r²SCAN with HSE06 band edges predicts that the interface between PdCu and AlGaSb2(001) (remark: this method failed its lab check) has an electron barrier of 0.55 eV and a hole barrier of 0.30 eV.
r²SCAN+rVV10 gives an orthorhombic Bi2O2S(021)/tetragonal K2PdCl4(100) junction a work of separation of 0.34 J/m², a shortest distance across of 2.59 Å and an interface dipole of 1.03 eV.
r²SCAN+rVV10 predicts that an orthorhombic HfGeTe4(010)/rhombohedral Ge4As2Te7(0001) junction has a work of separation of 0.21 J/m², a shortest distance across of 3.48 Å and an interface dipole of 0.01 eV.
DFT-HSE06 predicts that Be in place of Ga at the interface of Al(001) on GaAs(001), ending in As (1.56×10¹⁴ per cm²) (remark: the reference site may not be converged; an idealized interface; the same calculation in r2SCAN failed its lab check on Si and Ge) has a segregation energy (from the interior of GaAs) of -0.50 eV.
r²SCAN+rVV10 predicts that a cubic LaSb(100)/cubic ZrIr3(100) junction has a work of separation of 2.87 J/m², a shortest distance across of 2.64 Å and a contact potential of -1.41 eV.
dielectric-dependent PBE0 gives a-Mg0.8Si0.2O1.2/Si (remark: a learned potential made the glass; this method failed its lab check) a theoretical insulator gap of 6.613 eV.
r²SCAN+rVV10 predicts that a W(110) coating on anti-anatase-type Mo2N(101) has a work of separation of 4.76 J/m², a work of adhesion (at most twice the metal's surface energy) of 4.76 J/m², a contact angle of 77 degrees and a spacing of 1.39 Å.
r²SCAN+rVV10 with HSE06 band edges predicts that the rhombohedral MgPdF6(11-20)/tetragonal GeO2(100) interface has a valence offset (film less substrate) of -1.98 eV and a conduction offset (film less substrate) of -1.50 eV.
r²SCAN with HSE06 band edges predicts that the interface between ScB2 and β-Ga2O3(100) (remark: this method failed its lab check) has an electron barrier of -0.05 eV and a hole barrier of 4.24 eV.
r²SCAN+rVV10 with HSE06 band edges gives orthorhombic Ru5Si3(110) on orthorhombic V2MoO8(010) (remark: this method failed a lab check: a barrier's change between two metals on one substrate) an electron barrier of -0.08 eV and a hole barrier of 2.03 eV.
r²SCAN+rVV10 predicts that an orthorhombic FeAl6(001)/orthorhombic Ag3Sn(001) junction has a work of separation of 1.99 J/m², a shortest distance across of 2.49 Å and a contact potential of 0.04 eV.
DFT-r2SCAN gives the interface between PdSi and Si(001), with Zr segregated at the interface an interface energy of 0.74 J/m².
HSE06 + spin-orbit coupling gives the SiGe (96.875% Ge)/SiGe (71.875% Ge) heterojunction, strained to Ge (110) an electron barrier from the first layer into the second of -0.012 eV, a hole barrier from the first layer into the second of 0.166 eV, a theoretical first layer's gap of 0.724 eV and a theoretical second layer's gap of 0.878 eV.
r²SCAN+rVV10 predicts that the tetragonal AlGaAs2(001) [zincblende (100)]/cubic GaP(100) interface, lattice match 2 (remark: not checked against measurements) has a valence offset (film less substrate) of 0.23 eV and a conduction offset (film less substrate) of -0.17 eV.
r²SCAN+rVV10 gives a tetragonal ZrO2(001)/triclinic HfZrO4(001) [baddeleyite (001)] junction a work of separation of 3.51 J/m², a shortest distance across of 2.13 Å and an interface dipole of -0.11 eV.
HSE06 + spin-orbit coupling predicts that the AlGaN (50% Al)/GaN heterojunction, strained to Al0.3125Ga0.6875N (0001) has an electron barrier from the first layer into the second of -0.572 eV, a theoretical first layer's gap of 4.255 eV and a theoretical second layer's gap of 3.272 eV.